| formula | symmetry | case | method | d_min(Co–S), q = +1 [Å] | d_min(Co–S), q = 0 [Å] |
|---|---|---|---|---|---|
| 3R-MoS2 | R3m | interstitial Co | r2SCAN+rVV10 | 2.27 | 2.09 |